{"formula": "Hg₃SnO₂F₆", "sg": "#166", "xc": "B3LYP", "high-frequency dielectric constant": 3.15, "frequency of the lowest-lying optic mode at the zone centre [cm-1]": 35, "highest zone-centre phonon wavenumber with the longitudinal-optical (LO) correction [cm-1]": 591}
{"formula": "Pt₃SnS", "sg": "#221", "xc": "r²SCAN", "net magnetization [Bohr magnetons per atom]": 0.00}